Simulation summary

- WCsN₂ (Fd3̄m, #227): r2SCANh magnetic moment per atom 0.1 μ_B/atom